Computed values

Crystal  System  Method  Remark  Result
a-HfO2 slab with 6.7 surface OH per nm²  reaction O-H* + Hf(NMe2)4 → O-Hf(NMe2)3* + HNMe2 (Hf(NMe2)4 = tetrakis(dimethylamido)hafnium) at a full inhibitor layer of dichlorodimethylsilane (bound by SiMe2Cl2 + H* → SiC2H6Cl* + HCl; 3.3 per nm²), 1.19 nm² cell, gas at 10 Pa  transition-state theory on optB88-vdW//r²SCAN+rVV10  not checked against measurements; one patch of a glass that a learned potential made; with estimated vibrations  common logarithm of the forward reaction rate coefficient (per second, from the adsorbed state) at 250 °C -11.6
clean copper (110) surface  reaction Ru(EtCp)2 → C14H17Ru* + H* (by C-H scission; Ru(EtCp)2 = bis(ethylcyclopentadienyl)ruthenium), 1.08 nm² cell  rev-vdW-DF2//r²SCAN+rVV10  r2SCAN+rVV10 missed its lab check on barriers; crowded by its periodic images  transition-state energy relative to the adsorbed state 0.99 eV
clean tungsten (110) surface  reaction Hf(NMe2)4 → C8H23HfN4* + H* (by C-H scission; Hf(NMe2)4 = tetrakis(dimethylamido)hafnium) at a full inhibitor layer of (3-aminopropyl)triethoxysilane (bound by APTES → SiC7H18NO2* + C2H5O*; 1.3 per nm²), less one molecule per cell,, 1.48 nm² cell, gas at 10 Pa  transition-state theory on optB88-vdW//r²SCAN+rVV10  not checked against measurements; an unconfirmed saddle; with estimated vibrations  log10(net TOF / s⁻¹) at 150 °C, without competing reactions 4.1; log10(net TOF / s⁻¹) at 250 °C, without competing reactions 4.1; log10(net TOF / s⁻¹) at 350 °C, without competing reactions 4.0
bare Ru(0001)  reaction Hf(MeCp)2Me2 → Hf(MeCp)2Me* + Me* (Hf(MeCp)2Me2 = dimethylbis(methylcyclopentadienyl)hafnium), 1.57 nm² cell  rev-vdW-DF2//r²SCAN+rVV10  r2SCAN+rVV10 missed its lab check on barriers; a higher saddle may lie on the way; a lower path may exist  transition-state level, with the zero of energy at the separated reactants -2.09 eV
bare TiN(100)  reaction [C11H19O2]* + Mo(CO)6 → [C11H19O2]Mo(CO)5* + CO at a full inhibitor layer of 2,2,6,6-tetramethyl-3,5-heptanedione (enol) (bound by Hthd → C11H19O2* + ½ H2; 1.7 per nm²), 1.78 nm² cell  r²SCAN+rVV10  not checked against measurements; from a constrained structure, not a true saddle; its electronic state is in doubt  transition-state energy relative to the adsorbed state 2.19 eV
a-SiO2 slab with 4.1 surface OH per nm²  reaction O-[C3H9Si]* + Mn(iPr-amd)2 → O-Mn(iPr-amd)* + [C3H9Si]iPr-amd (Mn(iPr-amd)2 = bis(N,N'-diisopropylacetamidinato)manganese) at a full inhibitor layer of (dimethylamino)trimethylsilane (bound by SiMe3(NMe2) + H* → SiC3H9* + C2H7N; 2.8 per nm²), less one molecule per cell,, 1.45 nm² cell, gas at 10 Pa  transition-state theory on ωB97M-V//r²SCAN+rVV10  not checked against measurements; a higher saddle may lie on the way; an unconfirmed saddle; crowded by its periodic images; one patch of a glass that a learned potential made; the slab has a lower form; with estimated vibrations  log10(net TOF / s⁻¹) at 150 °C, without competing reactions -27.1; log10(net TOF / s⁻¹) at 250 °C, without competing reactions -23.0; log10(net TOF / s⁻¹) at 350 °C, without competing reactions -20.3